formula  symmetry  theory  remark  result
Mg₄In₂O₈  P1̄, no. 2  r2SCAN  -  theoretical density 4.89 g/cm³; E_compound − E_competing phases 119 meV atom⁻¹; cohesive energy 4.70 eV/atom
BaRaSiO₄  Pnma, no. 62  r2SCAN  -  negative of the reaction energy with ice 0.05 eV per molecule; first-step gravimetric water uptake from ice, relative to the starting solid 15.8 %
TaReIr  I41/amd  r2SCAN  -  enthalpy of formation -0.39 eV/atom
V2FeRuAs2  P21/m  r2SCAN  -  largest atom-resolved magnetic moment 2.31 μB; magnetization 0.23 T; absolute spin polarisation at the Fermi level 42 %; energy gain of the FM state over the most stable alternative spin configuration -73 meV per magnetic atom
Ag₄Ti(121)  I4/m, no. 87  r2SCAN  -  work function 4.37 eV
SiOF2  Ama2  diffusion Monte Carlo on cohesion (with LDA's fixed nodes)  -  DMC cohesive energy 5.65 eV/atom
SnRhIn₆Cu₈O₁₆  P1̄, no. 2  r2SCAN  -  incompressibility 141 GPa
cubic V₄GaS₈  -  r2SCAN  -  theoretical density 3.85 g/cm³; E_compound − E_competing phases -19 meV atom⁻¹; cohesive energy 4.61 eV/atom; density of states at the Fermi level 0.21 per eV per atom
GeWO₅  P1̄, no. 2  r²SCAN+rVV10  -  enthalpy of formation -2.11 eV/atom
TcCu₃O₄  P4̄3m, no. 215  r²SCAN+U  -  average volume per atom 12.3 Å^3/atom
AlGaBN₃  P2₁, no. 4  r2SCAN  -  enthalpy of formation -1.04 eV/atom
PdCrSe3  P-31m  r²SCAN+rVV10  -  total magnetic moment per atom 0.00 μB per atom
GaNiF₅  C222₁, no. 20  r²SCAN+U  -  theoretical density 4.81 g/cm³; E_compound − E_competing phases 31 meV atom⁻¹
TaAl₂O₅  Pnnm, no. 58  r2SCAN  -  enthalpy of formation -3.06 eV/atom
Zn11Sn3Ge4Sb2Te10  I-4m2  r²SCAN+rVV10  -  total magnetic moment per atom 0.00 μB per atom
Pb4Fe3InO4(BO3)4  P-1  r²SCAN+U+rVV10  -  incompressibility 79 GPa
HfSc₂Si  C2/m, no. 12  r2SCAN  the magnetic order is undecided  largest atom-resolved magnetic moment 0.25 μB; magnetization 0.00 T; absolute spin polarisation at the Fermi level 0.00 %; energy gain of the FM state over the most stable alternative spin configuration -3 meV per magnetic atom
TlAcPo₂  R3̄m, no. 166  r²SCAN+rVV10  -  shear modulus 16 GPa; Young's modulus 40 GPa
FeVO3  R-3  HSE06  -  calculated minimum vertical gap between the valence and conduction bands 1.86 eV; theoretical density 5.11 g/cm³; E_compound − E_competing phases 0 meV atom⁻¹
ZrSe2S  P21/m  HSE06  -  calculated minimum vertical gap between the valence and conduction bands 1.37 eV
ZnCu₂As₂  I4/mmm, no. 139  r²SCAN+rVV10  -  average volume per atom 16.0 Å^3/atom
Mo₄Al₂O₉  P3̄, no. 147  r²SCAN+U  -  largest atom-resolved magnetic moment 1.70 μB; magnetization 0.00 T; energy gain of the FM state over the most stable alternative spin configuration -370 meV per magnetic atom
GaTlCs₂O₄  I4̄, no. 82  HSE06  -  calculated bandgap energy 2.88 eV
Bi2B9SeS8  P-3m1  HSE06  -  calculated minimum vertical gap between the valence and conduction bands 0.50 eV